Mg2Zn4Sb3As (space group Cm, no. 8) / LDA (remark: doubtful: it includes the strain energy of another functional's geometry) / enthalpy of mixing ΔH_mix from the P-3m1 end members MgZn2As2 and MgZn2Sb2: 14.09 meV/atom